First-principles data

Calculations on the reaction Ir(MeCp)(cod)* + O* → Ir(cyclo[C(CH2)CHCHCHCH])(cod)* + OH* on Ir(211) precovered with 7.7 O per nm² (1.82 nm² cell, cod: 1,5-cyclooctadiene) with rev-vdW-DF2 yield a C-H distance in the transition state (breaking bond) of 1.35 Å, a H-O distance in the transition state (forming bond) of 1.26 Å, a magnitude of the transition state's imaginary frequency (rigid slab) of 1317 cm-1, a net Bader charge on the adsorbate in the transition state of 0.29 e and a zero-point correction to the forward barrier of -0.12 eV.
With rev-vdW-DF2, we obtain for the bond scission of adsorbed HCOOH that gives COOH* and H* on rhodium (100) a C-H distance in the transition state (breaking bond) of 1.32 Å, a magnitude of the transition state's imaginary frequency (rigid slab) of 98 cm-1, a net Bader charge on the adsorbate in the transition state of -0.49 e and a zero-point correction to the forward barrier of -0.12 eV.